La3N6Ta2 [I4/mmm, tetragonal]
functional: r²SCAN
theoretical band-gap energy: 0.00 eV

PbFCl-type BrCaH
functional: HSE
theoretical band-gap energy: 5.20 eV

half-Heusler TbNiSb [F-43m]
functional: r²SCAN
remark: 4f levels left out
theoretical band-gap energy: 0.44 eV

calcite-type BO3Sc
functional: GW (G0W0@r²SCAN)
theoretical band-gap energy: 7.61 eV

K2O2Zn [Ibam, orthorhombic], start: r²SCAN
functional: GW (G0W0@r²SCAN)
theoretical band-gap energy: 4.50 eV

CsLuO2 [P2_1/m, monoclinic]
functional: HSE
theoretical band-gap energy: 3.30 eV

GaPt3Rh2 [P6_3/mcm, hexagonal]
functional: GGA-PBEsol
theoretical band-gap energy: 0.00 eV

BrO2Pb2Tl [P4/nmm, tetragonal]
functional: HSE06+D3
theoretical band-gap energy: 1.47 eV